Computed values

compound  symmetry  theory  remark  density of electronic states g(E) within roughly 0.2 eV on either side of the Fermi level [states/eV per atom]
ZrTaSi  P4/nmm, tetragonal  optB88-vdW  doubtful  0.396